An interstitial silver atom in hafnon (HfSiO4) was studied in r2SCAN meta-GGA (remark: this charge state isn't settled), where its Bader charge of the Ag atom (defect charge -3) equals -0.19 e and its Bader charge of the Ag atom (defect charge -4) equals -0.12 e.